LDA predicts that hexagonal zirconium monoxide has a shear modulus of 130 GPa and a Young's modulus of 329 GPa.

r²SCAN+rVV10 gives barium titanium sulfide (Ba₂TiS₄) (space group Pnma) a formation energy of -2.14 eV/atom.